Simulation summary

We ran HSE06 on a neutral In vacancy (site 5 of 6) in In3As2Sb (space group P1) (24-atom cell) and found that its calculated HOMO-LUMO gap is 0.000 eV, its total spin moment per cell is 1 Bohr magnetons and its maximum site-projected spin moment is 0.210 Bohr magnetons. We ran PBE+D3(BJ) on a neutral Te-on-Se antisite (site 2 of 2) in Cd3SSeTe (space group P3m1) (36-atom cell) and found that its calculated HOMO-LUMO gap is 0.104 eV. When Al substituting for Cd (next to 3 Se and 1 Te) in Cd4SSeTe2 (space group R3m) (1 in 16) is calculated with PBEsol, the calculated HOMO-LUMO gap is 0.000 eV. When As substituting for Se in Janus SnSSe (space group P3m1) (16.7% As) is calculated with rev-vdW-DF2 (remark: doubtful: the moment doesn't fit the electron count, so bands are partly filled on this k-mesh), the calculated HOMO-LUMO gap is 0.000 eV. When neutral P on the As site (PAs) in In3P2As (space group #156) (supercell of 24 atoms) is calculated with PBE, the calculated HOMO-LUMO gap is 0.000 eV. We ran PBEsol on a Si-on-Al substitution (SiAl) (next to 3 As and 1 Sb) in Al3PAsSb (space group #156) (8.33% Si doping) and found that its calculated HOMO-LUMO gap is 0.000 eV. When a neutral vacant Nb site (VNb) in NbSbO5 (space group #9) (supercell of 28 atoms) is calculated with PBE0@PBE, the calculated HOMO-LUMO gap is 2.209 eV, the total spin moment per cell is 5 Bohr magnetons and the maximum site-projected spin moment is 0.878 Bohr magnetons. We ran PBE on a neutral Ti vacancy in a sheet of TiSSe (36-atom cell) and found that its calculated HOMO-LUMO gap is 0.000 eV. When a neutral Ga-on-As antisite (next to 1 Al and 3 In) in In2GaAlAs4 (space group R3m) (32-atom cell) is calculated with HSE06, the calculated HOMO-LUMO gap is 0.000 eV. When a Cd-on-Al substitution (CdAl) in C54 RuAl2 (1 in every 16 substituted) is calculated with r²SCAN, the calculated HOMO-LUMO gap is 0.000 eV. We ran PBE on neutral Al on the As site (AlAs) (next to 2 Al and 2 In) in InAl3As4 (space group #115) (supercell of 32 atoms) (remark: doubtful: the moment doesn't fit the electron count, so bands are partly filled on this k-mesh) and found that its calculated HOMO-LUMO gap is 0.000 eV. When an In-on-Sn substitution (InSn) (site 2 of 2) in SnGe3 (space group #156) (25% In doping) is calculated with rVV10, the calculated HOMO-LUMO gap is 0.000 eV. When neutral Al on the P site (AlP) (next to 2 Al, 1 Ga and 1 In) in InGaAlP3 (space group #8) (supercell of 36 atoms) is calculated with PBE0, the calculated HOMO-LUMO gap is 1.286 eV and the maximum site-projected spin moment is 0.172 Bohr magnetons. When a neutral W vacancy in MoWSe4 (space group P-6m2) (24-atom cell) is calculated with vdW-DF (remark: doubtful: the moment doesn't fit the electron count, so bands are partly filled on this k-mesh), the calculated HOMO-LUMO gap is 0.000 eV. We ran PBE+D3(BJ) on a neutral vacant Bi site (VBi) (site 3 of 3) in tsumoite (BiTe) (supercell of 36 atoms) and found that its calculated HOMO-LUMO gap is 0.000 eV. We ran PBE+D3 on an Al-on-Hg substitution (AlHg) (next to 4 Te) in Cd2Hg2SeTe3 (space group #160) (1 in every 8 substituted) and found that its calculated HOMO-LUMO gap is 0.000 eV. When InGaAsSb (space group #25) (biaxially strained by -2.4% in the (100) plane (tetragonal {100})) is calculated with PBE+D3(BJ), the calculated HOMO-LUMO gap is 0.000 eV. We ran GFN1-xTB (tight binding) on a neutral Ge-on-Si antisite (site 3 of 4) in SiGe (space group P3m1) (32-atom cell) and found that its calculated HOMO-LUMO gap is 0.000 eV. When a neutral Si vacancy in CrSi2 (space group P6422) (27-atom cell) is calculated with LDA, the calculated HOMO-LUMO gap is 0.000 eV. When Lu3Sc2N5 (space group #166) is calculated with rev-vdW-DF2, the calculated HOMO-LUMO gap is 0.000 eV. We ran PBEsol on Cu4NH (space group P-42m) (under +1.2% of biaxial strain in the (001) plane) and found that its calculated HOMO-LUMO gap is 0.000 eV. We ran LDA on an As-on-S substitution (AsS) (site 3 of 5) in Mo4S5Se3 (space group #156) (5% As doping) and found that its calculated HOMO-LUMO gap is 0.000 eV. When an I-on-Se substitution (ISe) (next to 6 Sb) in GeSb2Se4 (space group #160) (6.25% I doping) is calculated with rev-vdW-DF2, the calculated HOMO-LUMO gap is 0.000 eV. When a Ge-on-Al substitution (GeAl) (next to 1 As and 3 Sb) in Al3Sb2As (space group #156) (1 in every 12 substituted) is calculated with PBE (remark: doubtful: the moment doesn't fit the electron count, so bands are partly filled on this k-mesh), the calculated HOMO-LUMO gap is 0.000 eV. When Ta3NbN4 (space group Cmm2) is calculated with PBE, the calculated HOMO-LUMO gap is 0.000 eV. When a Hg-on-In substitution (HgIn) in SrInSn (space group #194) (25% Hg doping) is calculated with revTPSS, the calculated HOMO-LUMO gap is 0.000 eV. When Sb substituting for N in Ga2AsN (space group P-4m2) (1 in 8) is calculated with PBE+D3(BJ), the calculated HOMO-LUMO gap is 0.000 eV. We ran r²SCAN on Fe substituting for Ti (site 2 of 2) in La2Ti2O7 (space group Cmc21) (1 in 8) and found that its calculated HOMO-LUMO gap is 1.054 eV. We ran r²SCAN on a Sb-on-S substitution (SbS) (site 1 of 4) in Zn3S2Se (space group #8) (25% Sb doping) and found that its calculated HOMO-LUMO gap is 0.000 eV. When a Cu-on-Mg substitution (CuMg) (site 2 of 2) in MgTiGeO5 (space group #38) (1 in every 6 substituted) is calculated with PBE0, the calculated HOMO-LUMO gap is 4.405 eV, the total spin moment per cell is 1 Bohr magnetons and the maximum site-projected spin moment is 0.745 Bohr magnetons. When a Mn-on-Al substitution (MnAl) (site 2 of 3) in Al3InGa2N6 (space group #1) (1 in every 9 substituted) is calculated with HSEsol, the calculated HOMO-LUMO gap is 1.612 eV, the total spin moment per cell is 4 Bohr magnetons and the maximum site-projected spin moment is 3.265 Bohr magnetons. We ran HSE03 on a Nb-on-Sn substitution (NbSn) in SnSiO4 (space group #113) (1 in every 4 substituted) and found that its calculated HOMO-LUMO gap is 1.881 eV, its total spin moment per cell is 1 Bohr magnetons and its maximum site-projected spin moment is 0.781 Bohr magnetons.